Computed values

According to HSE06-D3(BJ)//r2SCAN+rVV10 with a ωB97M-V cluster correction, the etch step (*Si)3CH + NF2(g) → (*Si)3C• + NHF2(g) (NF2• taking H) on 4H-SiC(000$\bar{1}$) surface with each topmost C atom terminated by one H atom (0.98 nm² surface cell) (remark: not checked against measurements; on the hexagonally stacked one of this polytype's two terraces; the product is barely a minimum) has a reaction energy (from the separated reactants to the adsorbed products, before desorption) of 0.74 eV and a desorption energy of the gaseous product of 0.37 eV.
At the RPBE//rev-vdW-DF2 level, the reaction H2O* → OH* + H* on Ru(0001) precovered with 6.9 Cl per nm² (1.02 nm² cell) (remark: not checked against measurements) shows a reaction energy (each species adsorbed separately) of 0.81 eV.
At the rev-vdW-DF2 on r2SCAN+rVV10 geometries level, the reaction Sn-O + HCl → Sn-Cl + H-O of one molecule with one Sn-O bond in amorphous SnO2 (mean over 3 typical bonds) (remark: the same calculation in r2SCAN+rVV10 missed its lab check on reaction energies; a learned potential made the glass; the search is unsure in glasses with a metal; many such bonds gave no path; at some sites the attacked bond doesn't fully break; at some sites it includes a lasting rearrangement of the glass) shows a reaction energy (from the free gas and the empty glass, negative if favourable) of 2.42 eV.
At the rev-vdW-DF2//r2SCAN+rVV10 level, the etch step (*Si)SiBr3 + HBr(g) → *SiH + SiBr4(g) (HBr breaking the last Si-Si back bond; once the site has reacted with 2 HBr) on Si(111), with one H on each top Si atom (1.15 nm² cell) (remark: not checked against measurements; may include the relief of strain in an etched pit) shows a reaction energy (from the separated reactants to the separated products) of -1.03 eV, a reaction energy (from the separated reactants to the adsorbed products, before desorption) of -1.48 eV and a desorption energy of the gaseous product of 0.45 eV.
According to r2SCAN+rVV10//rev-vdW-DF2, the reaction SiICH2CHCH2* → CH2CHCH2* + SiI* on Co/Si-terminated CoSi2(110) (remark: not checked against measurements; the surface itself rearranges) has a reaction energy (each species adsorbed separately) of -0.24 eV.
According to optB88-vdW//rev-vdW-DF2, the reaction Hf(N(CH3)2)3(Cp)* → Hf(N(CH3)2)2(Cp)* + N(CH3)2* on Si-terminated HfSi(210) (axes b < c < a) (remark: this method puts whole depositions too far uphill) has a reaction energy (each species adsorbed separately) of -1.45 eV.
According to r2SCAN+rVV10//rev-vdW-DF2, the step H$_2$* + F* → HF* + H* on Mo(321) with a preadsorbed F coverage of 10.8 nm⁻² (surface cell area 1.11 nm²) (remark: not checked against measurements) has a reaction energy (each species adsorbed separately) of 0.30 eV.
According to r2SCAN on r2SCAN+rVV10 geometries, the reaction Zr-O + NH3 → Zr-NH2 + H-O of one molecule with one Zr-O bond in ZrSiO$_4$ (amorphous) (for one 1.98 Å Zr–O bond chosen for its low-energy transition state, attacked Zr coordinated by 6 O, leaving O by 2 Zr, Zr–O–Zr angle 103°) (remark: the same calculation in r2SCAN+rVV10 missed its lab check on reaction energies; a learned potential made the glass; other bonds change too; the search is unsure in glasses with a metal; the attacked bond doesn't fully break) has a reaction energy (from the free gas and the empty glass, negative if favourable) of -0.14 eV.
At the RPBE//rev-vdW-DF2 level, the reaction cyclo[C(CHCH2)CHCHCHCH]* → cyclo[C(CCH2)CHCHCHCH]* + H* on Ru/Si-terminated CsCl-type RuSi(110) precovered with 14.4 Si per nm² (surface cell area 0.97 nm²) (remark: not checked against measurements; the surface itself rearranges; the layer rearranges into a higher form than its reference, and a lower one may exist) shows a reaction energy (each species adsorbed separately) of 0.47 eV.
At the optB88-vdW//rev-vdW-DF2 level, the surface reaction Mo(HCl)(NH)(ads) → Mo(NH)(ads) + HCl(ads) on Mo/N-terminated β-Mo$_2$N(001) (remark: this method puts whole depositions too far uphill; the program warned about an electronic state) shows a reaction energy (each species adsorbed separately) of 0.15 eV.
At the rev-vdW-DF2 level, the reaction CH3C* → CH3* + C* on Al-terminated D023-ZrAl3(110) (remark: not checked against measurements) shows a reaction energy (each species adsorbed separately) of 0.30 eV.
At the r2SCAN+rVV10//rev-vdW-DF2 level, the fragmentation of adsorbed CH$_2$CH into CH$_2$ and CH adspecies on Al-terminated NiAl(100) (remark: not checked against measurements) shows a reaction energy (each species adsorbed separately) of -0.48 eV.
At the rev-vdW-DF2 level, the reaction CH3CH2CH2* → CH3CHCH2* + H* on Mo/Si-terminated tetragonal MoSi2(110) (remark: not checked against measurements) shows a reaction energy (each species adsorbed separately) of -0.05 eV.
According to rev-vdW-DF2//r2SCAN+rVV10, the reaction OH* + phenol → OPh* + H2O (surface group's replacement) on hydroxylated (0001) surface of wurtzite-type ZnO, bearing 5.6 bridging OH groups per square nanometre (1.08 nm² surface cell) (remark: not checked against measurements; the polar slab has an unscreened field; the product isn't quite the equation's) has a reaction energy (from the separated reactants to the separated products) of -0.36 eV, a reaction energy (from the separated reactants to the adsorbed products, before desorption) of -1.63 eV and a desorption energy of the gaseous product of 1.27 eV.
According to r2SCAN+rVV10//rev-vdW-DF2, I loss from SiH$_2$I$_2$* to give SiH$_2$I* and I* on the Si-terminated (10$\bar{1}$2) facet of TaSi$_2$ already carrying 11.8 Si adatoms per nm² (surface cell area 1.53 nm²) (remark: not checked against measurements) has a reaction energy (each species adsorbed separately) of -1.43 eV.
According to RPBE//r2SCAN+rVV10, the etch step *Y + *OH + HF(g) + HF(g) → *Y-F + HF(g) + H2O(g) (HF turning OH into H2O, with a second HF as the proton's relay) on hydroxylated bixbyite Y2O3(111), with 3.1 bridging OH per nm² (1.94 nm² surface cell) (remark: not checked against measurements; the product is barely a minimum) has a reaction energy (from the separated reactants to the adsorbed products, before desorption) of -1.66 eV and a desorption energy of both gaseous products of 0.96 eV.
At the r2SCAN+rVV10//rev-vdW-DF2 level, HCOO(a) → HCO(a) + O(a) on the Pt(111) facet (remark: not checked against measurements) shows a reaction energy (each species adsorbed separately) of 0.73 eV.
According to r2SCAN+rVV10, the reaction Zn-O-H* + SiCl4 → Zn-O-SiCl3* + HCl (next cycle's ligand exchange; following O-H* + ZnMe2 → O-ZnMe* + CH4 and then O-ZnMe* + H2O → O-Zn(OH)* + CH4; the grafted Zn is bonded to one O and one OH of the surface) on α-cristobalite SiO2(101) with 4.9 single silanols per nm² (1.63 nm² cell) (remark: not checked against measurements; other bonds change too) has a reaction energy (from the separated reactants to the separated products) of -0.65 eV, a reaction energy (from the separated reactants to the adsorbed products, before desorption) of -0.86 eV and a desorption energy of the gaseous product of 0.21 eV.
At the ωB97M-V//r2SCAN+rVV10 level, the ligand transfer F* + Hacac → acac* + HF, which hands acac to a top Al atom (originally bonded to 5 F) on alpha-AlF$_3$(11$\bar{2}$0) (1.39 nm² surface cell) (remark: not checked against measurements; the product has a lower form) shows a reaction energy (from the separated reactants to the separated products) of -0.97 eV and a desorption energy of the gaseous product of 1.48 eV.
At the r2SCAN on r2SCAN+rVV10 geometries level, the reaction As-Se + NH3 → As-NH2 + H-Se of one molecule with one As-Se bond in As$_2$Se$_3$ (amorphous) (representative scissile bond of 2.5 Å, attacked As center 3-fold coordinated by Se, departing Se 2-fold by As with a bond angle of 88°) (remark: the same calculation in r2SCAN+rVV10 missed its lab check on reaction energies; a learned potential made the glass; the attacked bond doesn't fully break) shows a reaction energy (from the free gas and the empty glass, negative if favourable) of 1.28 eV.
At the r2SCAN+rVV10 level, the reaction ZnEt* → Zn* + Et* (further dissociation; following ZnEt2 → ZnEt* + Et*; the grafted Zn is bonded to one N of the surface) on TiN(100) surface, no adsorbates or surface termination groups (1.16 nm² surface cell) (remark: not checked against measurements; its electronic state is in doubt; the initial surface has a lower form) shows a reaction energy of -0.12 eV.
According to optB88-vdW//rev-vdW-DF2, the reaction Ni(Me-amd)2* + H* → Ni(Me-amd)* + HMe-amd* on Ni(111) (HMe-amd: N,N'-dimethylacetamidine, Me-amd: N,N'-dimethylacetamidinate) (remark: this method puts whole depositions too far uphill) has a reaction energy (each species adsorbed separately) of 0.45 eV.
According to HSE06-D3(BJ)//r2SCAN+rVV10, the etch step (*Ge)GeF3 + H2O(g) → *GeH + GeF3(OH)(g) (H2O breaking the last Ge-Ge back bond; once the site has reacted with 2 F2) on germanium (100) surface in the 2×1 reconstruction with one fluorine atom at each end of every dimer (1.28 nm² surface cell) (remark: not checked against measurements; may include the relief of strain in an etched pit; other bonds change too) has a reaction energy (from the separated reactants to the separated products) of 0.43 eV, a reaction energy (from the separated reactants to the adsorbed products, before desorption) of -0.15 eV and a desorption energy of the gaseous product of 0.58 eV.
According to optB88-vdW//rev-vdW-DF2, the reaction dmap* → CH3N(CH3)CH2C(CH3)O* + H* on Ni-terminated δ-Ni2Si(100) (axes b < a < c) precovered with 15.3 Si per nm² (1.05 nm² cell, dmap: 1-dimethylamino-2-propoxide) (remark: not checked against measurements; the surface itself rearranges) has a reaction energy (each species adsorbed separately) of 0.05 eV.